| Formula | Symmetry | Method | Result | measured |
|---|---|---|---|---|
| MnSiF$_{6}$·6H$_{2}$O | #147 | r²SCAN+U+rVV10 shifted to the HSE06 gap | n$_{o}$(589 nm) 1.38; n$_{c}$(589 nm) 1.40 | MnSiF6(H2O)6 (hexagonal): refractive index 1.374 (at 589 nm, along c); MnSiF6(H2O)6 (trigonal (I6_1), R-3): refractive index 1.357 (at 589 nm, in the basal plane) |
| Fe$_{3}$V$_{2}$W(PO$_{4}$)$_{6}$ | #146 | r²SCAN+U | single-crystal elastic constant C15 -1.9 GPa | - |